Simulation summary

compound, space group, case, functional, Bader charge of one Hf atom 2.1 Å from the defect center [e], Bader charge of one O atom 2.4 Å from the defect center [e], Bader charge of one Hf atom 2.6 Å from the defect center [e], Bader charge of one O atom 2.6 Å from the defect center [e], Bader charge of one O atom 3.1 Å from the defect center [e], Bader charge of one Hf atom 3.1 Å from the defect center [e]
monoclinic hafnia, "P2₁/c, no. 14", "complex of a S-on-O substitution and a S-on-O substitution, O site (3 × Hf, 2.04–2.14 Å), q = +2", r2SCAN meta-GGA, 2.46, -1.30, 2.61, -1.34, -1.37, 2.55